{"formula": "HF-adsorbed α-quartz SiO2(0001) (4.9 molecules/nm², initially bare with Si–O–Si termination)", "case": "1.44 nm² cell", "xc": "RPBE//r2SCAN+rVV10", "remark": "a rebuilt layer, which a real surface needn't reach", "vacuum-level shift ΔE_vac from the unmodified surface, with the slab-interior potential as reference [eV]": -0.03}
{"formula": "hydroxylated monoclinic HfO2(-111), with 2.3 terminal OH and 2.3 bridging OH per nm², after replacing 1.5 OH per nm² by Cl", "case": "1.31 nm² cell", "xc": "r2SCAN+rVV10", "vacuum-level shift ΔE_vac from the unmodified surface, with the slab-interior potential as reference [eV]": 0.09}
{"formula": "hydroxylated β-Ga2O3(010) slab with terminal and bridging OH densities of 5.8 and 5.8 nm⁻², respectively, plus 4.4 adsorbed HCl per nm²", "case": "1.37 nm² cell", "xc": "RPBE//r2SCAN+rVV10", "vacuum-level shift ΔE_vac from the unmodified surface, with the slab-interior potential as reference [eV]": 1.16}
{"formula": "(0001)-oriented α-Al2O3 with 10.2 HCl/nm² adsorbed on a previously adsorbate-free surface", "case": "1.37 nm² cell", "xc": "RPBE//r2SCAN+rVV10", "remark": "a rebuilt layer, which a real surface needn't reach", "vacuum-level shift ΔE_vac from the unmodified surface, with the slab-interior potential as reference [eV]": 2.04}
{"formula": "HCl/SnO2(110) (rutile, 1.6 molecules nm⁻² adsorbed on the clean surface)", "case": "1.29 nm² cell", "xc": "RPBE//r2SCAN+rVV10", "remark": "sensitive to the slab's thickness", "vacuum-level shift ΔE_vac from the unmodified surface, with the slab-interior potential as reference [eV]": 0.03}
{"formula": "initially bare anatase TiO2(101), after replacing 0.9 O per nm² by 2 Cl each", "case": "1.16 nm² cell", "xc": "r2SCAN+rVV10", "vacuum-level shift ΔE_vac from the unmodified surface, with the slab-interior potential as reference [eV]": 0.46}
{"formula": "OH/H2O-terminated GaN(0001) (3:1, one ligand on every top Ga) after OH-to-Cl exchange at 2.9 sites/nm²", "case": "1.05 nm² cell", "xc": "HSE06//r2SCAN+rVV10", "remark": "the polar slab has an unscreened field; the starting surface has a lower form", "vacuum-level shift ΔE_vac from the unmodified surface, with the slab-interior potential as reference [eV]": 0.41}
{"formula": "germanium (100) surface, initially bare with p(2×2) buckled dimers, after adsorption of 1.6 × 10¹⁴ HBr molecules/cm²", "case": "1.28 nm² cell", "xc": "r2SCAN+rVV10", "remark": "this method missed its lab check on level shifts", "vacuum-level shift ΔE_vac from the unmodified surface, with the slab-interior potential as reference [eV]": 0.41}
{"formula": "4H-SiC(0001), with one H on each top Si atom, after adsorbing 1.0 HF per nm²", "case": "0.98 nm² cell", "xc": "rev-vdW-DF2//r2SCAN+rVV10", "remark": "a rebuilt layer, which a real surface needn't reach; on the hexagonally stacked one of this polytype's two terraces; r2SCAN+rVV10 missed its lab check on level shifts", "vacuum-level shift ΔE_vac from the unmodified surface, with the slab-interior potential as reference [eV]": 0.10}
{"formula": "initially bare AlN(10-10), after replacing 1.1 N per nm² by 3 Br each", "case": "0.93 nm² cell", "xc": "r2SCAN+rVV10", "vacuum-level shift ΔE_vac from the unmodified surface, with the slab-interior potential as reference [eV]": 0.99}
{"formula": "single layer of MoS2 in which 1.4 S per nm² have been exchanged for F", "case": "1.40 nm² cell", "xc": "rev-vdW-DF2//r2SCAN+rVV10", "vacuum-level shift ΔE_vac from the unmodified surface, with the slab-interior potential as reference [eV]": 0.07}
{"formula": "Si0.5Ge0.5(100)-(2×1), initially with one H on each dimer atom, in which 1.6 H per nm² have been swapped for Cl", "case": "1.23 nm² cell", "xc": "rev-vdW-DF2//r2SCAN+rVV10", "remark": "one random arrangement of the alloy; r2SCAN+rVV10 missed its lab check on level shifts", "vacuum-level shift ΔE_vac from the unmodified surface, with the slab-interior potential as reference [eV]": 0.35}
{"formula": "initially bare bixbyite In2O3(111), after replacing 1.7 O per nm² by S", "case": "1.78 nm² cell", "xc": "rev-vdW-DF2//r2SCAN+rVV10", "vacuum-level shift ΔE_vac from the unmodified surface, with the slab-interior potential as reference [eV]": 0.23}
{"formula": "NH2/NH-terminated β-Si3N4(0001) (6.0/6.0 per nm²) after swapping 2.0 NH2 per nm² for Br", "case": "1.50 nm² cell", "xc": "RPBE//r2SCAN+rVV10", "vacuum-level shift ΔE_vac from the unmodified surface, with the slab-interior potential as reference [eV]": 0.92}
{"formula": "diamond(100)(2×1) + 19.8 F/nm², adsorbed on the bare symmetric-dimer surface", "case": "1.01 nm² cell", "xc": "r2SCAN+rVV10", "remark": "a rebuilt layer, which a real surface needn't reach; r2SCAN+rVV10's magnetism here may be an artefact; this coverage is unstable against its neighbours, or a lower structure was missed; this method missed its lab check on level shifts", "vacuum-level shift ΔE_vac from the unmodified surface, with the slab-interior potential as reference [eV]": 1.46}
{"formula": "initially bare wurtzite ZnO(10-10), after adsorbing 17.9 H per nm²", "case": "1.34 nm² cell", "xc": "RPBE//r2SCAN+rVV10", "remark": "a rebuilt layer, which a real surface needn't reach", "vacuum-level shift ΔE_vac from the unmodified surface, with the slab-interior potential as reference [eV]": 0.04}
{"formula": "initially clean amorphous InGaZnO4 with 3.4 O atoms per nm² each replaced by 2 Br", "case": "1.16 nm² cell", "xc": "RPBE//r2SCAN+rVV10", "remark": "a rebuilt layer, which a real surface needn't reach; one patch of a glass that a learned potential made", "vacuum-level shift ΔE_vac from the unmodified surface, with the slab-interior potential as reference [eV]": 0.23}
{"formula": "silicon (100) surface, initially bare with p(2×2) buckled dimers, after adsorption of 6.8 × 10¹⁴ HCl molecules/cm²", "case": "1.18 nm² cell", "xc": "HSE06//r2SCAN+rVV10", "remark": "a rebuilt layer, which a real surface needn't reach; r2SCAN+rVV10 missed its lab check on level shifts", "vacuum-level shift ΔE_vac from the unmodified surface, with the slab-interior potential as reference [eV]": 0.46}
{"formula": "F-substituted α-MoO3(010) (initially bare, 5.4 O replaced per nm², 2 F per replaced O)", "case": "1.29 nm² cell", "xc": "r2SCAN+rVV10", "remark": "a rebuilt layer, which a real surface needn't reach; the slab may be too thin", "vacuum-level shift ΔE_vac from the unmodified surface, with the slab-interior potential as reference [eV]": 0.03}